DFT results

Calculations on the C-vacancy pair (C_Si–v_O) in α-quartz silicon dioxide (P3_221) (charge +1, spin 1/2, about C1 symmetry, nucleus: O with 1 C at 1.27 Å and 1 Si at 1.70 Å, 3.95 Å from the atom with the most spin) with HSE06 hybrid DFT (remark: this charge is never the stable one) yield a ¹⁷O A-tensor eigenvalue of smallest magnitude of -3.05 MHz, a ¹⁷O HFC principal value Aii (second largest in magnitude) of -3.07 MHz, a ¹⁷O HFC principal value Aii (greatest in magnitude) of -5.64 MHz and a core spin-polarisation contribution to A_iso(¹⁷O) of 0.43 MHz.

With HSE06 hybrid DFT, we obtain for the C-H pair (C_O–H_i) in m-hafnia (charge 0, spin 1/2, on the O site with 3 Hf at a mean 2.08 Å, about C1 symmetry, nucleus: O with 4 Hf at 2.16 to 2.28 Å, 2.88 Å from the atom with the most spin) (remark: this charge is never the stable one) a ¹⁷O A-tensor eigenvalue of smallest magnitude of -6.95 MHz, a ¹⁷O HFC principal value Aii (second largest in magnitude) of -7.04 MHz, a ¹⁷O HFC principal value Aii (greatest in magnitude) of -17.1 MHz and a core spin-polarisation contribution to A_iso(¹⁷O) of 2.44 MHz.